* Cs2LiBi in Cmcm: r2SCAN+rVV10 shifted to the HSE06 gap refractive index extrapolated to infinite wavelength 2.61, electronic part of the relative permittivity (εel) 6.81, refractive index at a wavelength of 589 nm 3.83, optical birefringence (λ → ∞) 0.101, Δn at 589 nm 0.680, direct absorption onset at α = 1 μm⁻¹ 1.45 eV
* Fr2CuMnS4 in Fddd: r2SCAN+rVV10 shifted to the HSE06 gap refractive index extrapolated to infinite wavelength 2.70, electronic part of the relative permittivity (εel) 7.30, refractive index at a wavelength of 589 nm 2.20, optical birefringence (λ → ∞) 0.883, Δn at 589 nm 0.362, direct absorption onset at α = 1 μm⁻¹ 1.00 eV
* Ba2Lu2O5 in P4/mmm: r2SCAN shifted to the HSE06 gap refractive index extrapolated to infinite wavelength 1.96, electronic part of the relative permittivity (εel) 3.85, refractive index at a wavelength of 589 nm 2.00, optical birefringence (λ → ∞) 0.052, Δn at 589 nm 0.061, Abbe number (νd) 32
* Ag3(AsF6)F2 in C222: r2SCAN+rVV10 shifted to the HSE06 gap refractive index extrapolated to infinite wavelength 1.59, electronic part of the relative permittivity (εel) 2.54, refractive index at a wavelength of 589 nm 1.62, optical birefringence (λ → ∞) 0.028, Δn at 589 nm 0.023, Abbe number (νd) 28
* C6H14Cl4N4 in Pnnm: r2SCAN+rVV10 shifted to the HSE06 gap refractive index extrapolated to infinite wavelength 1.76, electronic part of the relative permittivity (εel) 3.11, refractive index at a wavelength of 589 nm 1.80, optical birefringence (λ → ∞) 0.145, Δn at 589 nm 0.161, Abbe number (νd) 32
* Y4CoCr3O12 in P-1: r2SCAN+U shifted to the HSE06 gap refractive index extrapolated to infinite wavelength 2.15, electronic part of the relative permittivity (εel) 4.64, refractive index at a wavelength of 589 nm 2.22, optical birefringence (λ → ∞) 0.033, Δn at 589 nm 0.037, Abbe number (νd) 23
* BaIn2HfF8 in P2/m: r2SCAN shifted to the HSE06 gap refractive index extrapolated to infinite wavelength 1.74, electronic part of the relative permittivity (εel) 3.02, refractive index at a wavelength of 589 nm 1.80, optical birefringence (λ → ∞) 0.092, Δn at 589 nm 0.137, Abbe number (νd) 16
* La2CuFeO6 in P21/c: r2SCAN+U shifted to the HSE06 gap refractive index extrapolated to infinite wavelength 2.82, electronic part of the relative permittivity (εel) 7.95, refractive index at a wavelength of 589 nm 3.96, optical birefringence (λ → ∞) 0.056, Δn at 589 nm 0.418, direct absorption onset at α = 1 μm⁻¹ 1.89 eV
* CuGaGeTe4 in I-4: r2SCAN+rVV10 shifted to the HSE06 gap refractive index extrapolated to infinite wavelength 3.44, electronic part of the relative permittivity (εel) 11.8, refractive index at a wavelength of 589 nm 3.85, optical birefringence (λ → ∞) 0.045, Δn at 589 nm 0.261, direct absorption onset at α = 1 μm⁻¹ 1.32 eV
* KCrH4 in P-1: r2SCAN shifted to the HSE06 gap refractive index extrapolated to infinite wavelength 1.80, electronic part of the relative permittivity (εel) 3.25, refractive index at a wavelength of 589 nm 1.86, optical birefringence (λ → ∞) 0.229, Δn at 589 nm 0.276, Abbe number (νd) 20
* YAuSe2 in Ima2: r2SCAN shifted to the HSE06 gap refractive index extrapolated to infinite wavelength 3.31, electronic part of the relative permittivity (εel) 11.0, refractive index at a wavelength of 589 nm 4.08, optical birefringence (λ → ∞) 0.486, Δn at 589 nm 0.914, direct absorption onset at α = 1 μm⁻¹ 1.66 eV
* FrSnSb in P63mc: r2SCAN shifted to the HSE06 gap + spin-orbit coupling refractive index extrapolated to infinite wavelength 3.53, electronic part of the relative permittivity (εel) 12.4, refractive index at a wavelength of 589 nm 3.67, optical birefringence (λ → ∞) 0.139, Δn at 589 nm 0.802, direct absorption onset at α = 1 μm⁻¹ 0.38 eV
* AgVICl6 in P1: r2SCAN+rVV10 shifted to the HSE06 gap refractive index extrapolated to infinite wavelength 2.16, electronic part of the relative permittivity (εel) 4.66, refractive index at a wavelength of 589 nm 2.43, optical birefringence (λ → ∞) 0.509, Δn at 589 nm 0.735, direct absorption onset at α = 1 μm⁻¹ 1.98 eV
* NaLi(NO3)2 in C2/c: r2SCAN shifted to the HSE06 gap refractive index extrapolated to infinite wavelength 1.60, electronic part of the relative permittivity (εel) 2.56, refractive index at a wavelength of 589 nm 1.62, optical birefringence (λ → ∞) 0.342, Δn at 589 nm 0.366, Abbe number (νd) 38
* NaPbCrF6 in P-31c: r2SCAN+U shifted to the HSE06 gap refractive index extrapolated to infinite wavelength 1.57, electronic part of the relative permittivity (εel) 2.47, refractive index at a wavelength of 589 nm 1.59, optical birefringence (λ → ∞) 0.000, Δn at 589 nm 0.001, Abbe number (νd) 48
* Ba4PbCl10 in R-3m: r2SCAN shifted to the HSE06 gap + spin-orbit coupling refractive index extrapolated to infinite wavelength 1.80, electronic part of the relative permittivity (εel) 3.22, refractive index at a wavelength of 589 nm 1.83, optical birefringence (λ → ∞) 0.001, Δn at 589 nm 0.003, Abbe number (νd) 29